formula & space group & case & theory & remark & result \\
\hline
aqueous conversion of [Ce(C2H7O7P2)(H2O)6]²⁺ (square antiprismatic, doublet, ligand bound by 2 phosphoryl O, protonated at alcohol O and phosphoryl O ×3) to [Ce(C2H7O7P2)(H2O)5]²⁺ (capped trigonal prismatic, doublet, ligand bound by 2 phosphoryl O, protonated at alcohol O and phosphoryl O ×3) & - & balanced by liquid water; ligand, in any protonation state: 1-hydroxyethane-1,1-diphosphonate & r²SCAN-D4/SMD//B3LYP-D4 with no outer waters & not checked against measurements; Ce's f orbital was held fixed, which can move it by several kJ/mol & Gibbs energy change under standard-state conditions at 25 °C 6.7 kJ/mol \\
alpha-quartz O2Si & P3221 & Bi-for-Si substitution (Bi_Si), charge 0, spin 1/2, about C1 symmetry, nucleus: O with 1 Si at 1.62 Å and 1 Bi at 2.07 Å, 3.94 Å from the atom with the most spin & HSE06 & - & ¹⁷O A-tensor eigenvalue of smallest magnitude -42.2 MHz; oxygen-17 hyperfine interaction tensor eigenvalue with the middle absolute value -42.6 MHz; principal component of A(¹⁷O) with the largest absolute value -171 MHz; A_iso^core(¹⁷O) 35.5 MHz \\